{"formula": "Ti6BAs2", "sg": "#189", "case": "lattice parameters set to Ti6BP2 values", "xc": "r2SCAN", "remark": "doubtful", "phonon-limited resistivity at 300 K [μΩ cm]": 32.1}
{"formula": "CuCaF6", "sg": "#148", "case": "(0001) in-plane biaxial strain of +0.8%", "xc": "HSE06", "largest spin moment on one atom [μB]": 0.579}
{"formula": "YPtPdIn", "sg": "F-43m", "xc": "PET-OMat-S (machine-learned potential)", "remark": "without LO-TO splitting", "highest zone-center phonon [cm⁻¹]": 167}
{"formula": "HfMo2N", "sg": "Cmmm", "case": "on the lattice of HfTi2N", "xc": "HSE06", "density of states within about 0.2 eV of the Fermi level [states/eV per atom]": 0.625, "mean Fermi velocity [10⁵ m/s]": 3.829}
{"formula": "RuMoNb", "sg": "#129", "xc": "r2SCAN", "formation energy [eV per atom]": -0.11}
{"formula": "WK2O2F4", "sg": "#12", "xc": "LDA", "remark": "doubtful: it includes the strain energy of another functional's geometry", "formation energy [eV per atom]": -2.76}
{"formula": "8H-zinc sulfide", "sg": "#186", "xc": "HSE06", "lattice constant a [Å]": 3.836, "lattice constant c [Å]": 25.07, "density [g/cm³]": 4.052, "mean distance to the nearest neighbour [Å]": 2.349, "shortest distance from S to its first shell of neighbours [Å]": 2.348, "longest distance from S to its first shell of neighbours [Å]": 2.353, "measured": "a = 3.82, c = 24.96 Å (8H); ZnS (α, P63mc): density 4.087 g/cm³"}
{"formula": "CrVO4-type aluminum phosphate", "xc": "DD-r2SCANH", "calculated band gap [eV]": 9.51, "measured": "AlPO4 (phase not stated): optical gap 8.1 eV"}
{"formula": "TiNb", "sg": "Fd-3m", "xc": "r2SCAN", "lowest optical phonon at the zone centre (negative if imaginary) [cm⁻¹]": 73.74}
{"formula": "Ag2IrMg6", "sg": "#164", "xc": "r2SCAN", "volume [Å³ per atom]": 18.3}
{"formula": "MgScZnPt", "sg": "P4mm", "xc": "PBEsol", "density of states within about 0.2 eV of the Fermi level [states/eV per atom]": 0.519, "shear modulus (Hill average) [GPa]": 36.67, "Young's modulus (Hill average) [GPa]": 96.20, "elastic constant C11 [GPa]": 107.8, "elastic constant C12 [GPa]": 81.22, "elastic constant C13 [GPa]": 72.10}
{"formula": "LaAg5Ba2Se5S", "sg": "#8", "xc": "PBEsol", "remark": "doubtful", "static dielectric constant": 15.8}
{"formula": "Cu4AgCa", "sg": "#216", "xc": "vdW-DF3-opt2", "volume [Å³ per atom]": 14.8}
{"formula": "In3Cu3SeS5", "sg": "#157", "xc": "r2SCAN", "calculated band gap [eV]": 0.00}
{"formula": "1T-vanadium diselenide", "case": "under uniaxial strain of -1% in the [0001] direction", "xc": "r2SCAN+rVV10", "magnetic moment [μB per atom]": 0.36}
{"formula": "Sc3CoPt2", "sg": "P4/mmm", "xc": "r2SCAN", "remark": "doubtful", "volume [Å³ per atom]": 17.1}
{"formula": "MgTaIrZn", "sg": "F-43m", "xc": "PET-OMAD-S (machine-learned potential)", "longitudinal speed of sound in a polycrystal [km/s]": 4.454, "transverse speed of sound in a polycrystal [km/s]": 2.113, "elastic Debye temperature [K]": 284.5}
{"formula": "wulfenite (lead molybdate)", "sg": "#88", "xc": "r2SCAN", "lattice constant a [Å]": 5.455, "lattice constant c [Å]": 12.07, "density [g/cm³]": 6.792, "mean distance to the nearest neighbour [Å]": 1.916, "measured": "a = 5.41, c = 12.08 Å, density 6950 kg/m³ (scheelite, 298 K)"}
{"formula": "Al2ScN3", "sg": "#119", "xc": "WC", "volume [Å³ per atom]": 11.7}
{"formula": "Fe2RuIrSr2Si4", "sg": "#21", "xc": "LDA", "remark": "doubtful: it includes the strain energy of another functional's geometry", "formation energy [eV per atom]": -0.64}
{"formula": "Mg4CdS2Se3", "sg": "#160", "xc": "r2SCAN", "remark": "without LO-TO splitting", "highest zone-center phonon [cm⁻¹]": 388}
{"formula": "InMg3Ni2Rh2", "sg": "#69", "case": "(100) in-plane biaxial strain of -3%", "xc": "r2SCAN", "remark": "without LO-TO splitting", "highest zone-center phonon [cm⁻¹]": 366}
{"formula": "RuNb2", "sg": "#69", "xc": "SG4", "density of states within about 0.4 eV of the Fermi level [states/eV per atom]": 0.889}
{"formula": "AsOF", "sg": "#4", "xc": "LDA", "remark": "doubtful: it relaxed to a cell whose proportions differ from the given one's by over 8%", "lowest optical phonon at the zone centre (negative if imaginary) [cm⁻¹]": 80.78}